Computed values

With r²SCAN+SOC, we obtain for the (010) face of orthorhombic SrRu2Ge2 (Fddd, #70) (7.8 Å thick layer) a DOS near EF (about ±0.2 eV) of 0.645 states/eV per atom.
With vdW-DF3-opt2, we obtain for the (100) face of orthorhombic BaSr2Pd2 (Cmc2_1, #36) (6.7 Å thick layer) a DOS near EF (about ±0.2 eV) of 0.748 states/eV per atom.
With PBEsol, we obtain for hexagonal TiCoSn (P6_3/mmc, #194) a DOS near EF (about ±0.2 eV) of 0.817 states/eV per atom, a Hill shear modulus of 56.55 GPa, an aggregate Young's modulus Y (VRH) of 151.6 GPa, an elastic stiffness c11 of 257.5 GPa, an elastic stiffness c12 of 168.8 GPa and an elastic stiffness c13 of 85.29 GPa.
With PBEsol, we obtain for the (110) face of cubic ScAgZnAl (F-43m, #216) (9.1 Å thick layer) a DOS near EF (about ±0.2 eV) of 0.476 states/eV per atom.
Calculations on the (001) surface of V6W5Mo (Immm) (12.9 Å film) with BEEF-vdW yield a DOS near EF (about ±0.2 eV) of 0.921 states/eV per atom.
With PBEsol, we obtain for the (110) face of tetragonal TiTaNbRh (P4mm, #99) (9.0 Å thick layer) a DOS near EF (about ±0.2 eV) of 1.122 states/eV per atom.
With LDA, we obtain for the (101) face of tetragonal Zr4NiGa (P4/mcc, #124) (6.1 Å thick layer) a DOS near EF (about ±0.2 eV) of 1.322 states/eV per atom.
Calculations on the (100) surface of SrPd2Sb (Pnma) (3.9 Å film) with r²SCAN+SOC yield a DOS near EF (about ±0.2 eV) of 0.928 states/eV per atom.
Calculations on tetragonal Ta5Fe (P4/mmm, #123) with MS-B86bl yield a DOS near EF (about ±0.2 eV) of 0.890 states/eV per atom, a spin polarisation near the Fermi level of 6.53 % and a largest local spin magnetic moment μ_spin of 1.341 Bohr magnetons.
With BEEF-vdW, we obtain for the (010) face of monoclinic Pd6ZnIn5 (C2/m, #12) (20.5 Å thick layer) a DOS near EF (about ±0.2 eV) of 0.375 states/eV per atom.
Calculations on the (10-10) face of hexagonal Y3Pt2AgIn3 (P-62m, #189) (6.7 Å thick layer) with HSE06 yield a DOS near EF (about ±0.2 eV) of 0.626 states/eV per atom.
With PBEsol, we obtain for rhombohedral Ru2Co3Ni2 (R3m, #160) a DOS near EF (about ±0.2 eV) of 1.427 states/eV per atom, a spin polarisation near the Fermi level of -30.64 % and a largest local spin magnetic moment μ_spin of 1.413 Bohr magnetons.
With optB88-vdW, we obtain for the (110) surface of Sc5ZrIn4 (P4/mmm) (9.3 Å film) a DOS near EF (about ±0.2 eV) of 0.932 states/eV per atom.
With TM, we obtain for Mg2TiAu3 (P4/mmm) a DOS near EF (about ±0.2 eV) of 0.507 states/eV per atom, a spin polarisation near the Fermi level of 16.95 % and a largest local spin magnetic moment μ_spin of 0.662 Bohr magnetons.
Calculations on the (11-20) face of rhombohedral VHf2TaC4 (R-3m, #166) (4.7 Å thick layer) with HLE17 yield a DOS near EF (about ±0.2 eV) of 0.475 states/eV per atom.
With PBEsol, we obtain for the (100) surface of NbW2Mo8 (C2/m) (16.8 Å film) a DOS near EF (about ±0.2 eV) of 0.718 states/eV per atom.